First-principles data

Formula & Space group & System & Method & Remark & Highest phonon wavenumber at q = 0 (without LO–TO splitting) [cm-1] \\
\hline
Sr$_{2}$SeTe & R-3m & - & PET-OMAD-S (machine-learned potential) & without LO-TO splitting & 155 \\
RuAl$_{5}$ & P2/m & - & PET-OMat-S (machine-learned potential) & without LO-TO splitting & 386 \\
Ti$_{3}$NbAl$_{2}$ & P-3m1 & - & PBEsol & without LO-TO splitting & 353 \\
In$_{2}$Al$_{4}$P$_{3}$Sb$_{3}$ & P3m1 & (11-20) plane strained biaxially by -2% & MACE-MPA-0 (machine-learned potential) & without LO-TO splitting & 424 \\
Sr$_{2}$AuP & Fm-3m & - & BLYP & without LO-TO splitting & 143 \\
ScAuIn$_{5}$ & P4/mmm & - & PET-OMAD-S (machine-learned potential) & without LO-TO splitting & 166 \\
NaLiZrSe$_{3}$ & C2/m & (001) plane strained biaxially by +1.6% & HSE06 & without LO-TO splitting & 281 \\
CuGaSeTe & Cc & - & PBEsol & without LO-TO splitting & 233 \\
L21 NbRu$_{2}$Al & - & under uniaxial strain of +1.6% in the [001] direction, other dimensions fixed & HSE06 & without LO-TO splitting & 306 \\
BaAuZn$_{2}$Si & I4mm & - & HSE06 & without LO-TO splitting & 265 \\
chalcopyrite CuBSe$_{2}$ & - & (100) plane strained biaxially by -1.5% & PBEsol & without LO-TO splitting & 596 \\
BaInGa$_{3}$ & I-4m2 & (001) plane strained biaxially by +1% & PBEsol & without LO-TO splitting & 204 \\
Ti$_{4}$Pt$_{4}$SnSi$_{3}$ & I-42m & - & PET-OMAD-S (machine-learned potential) & without LO-TO splitting & 361 \\
SrTiSb & I4/mmm & +1% biaxial strain in the (110) plane & HSE06 & without LO-TO splitting & 227 \\
SrAgO$_{2}$ & P4/mmm & +0.8% strain applied along the [001] axis & SevenNet-l3i5 (machine-learned potential) & without LO-TO splitting & 531 \\
CsOsF$_{6}$ & R-3m & applied [1-100]–[11-20] shear of +2.4% & r²SCAN & without LO-TO splitting & 677 \\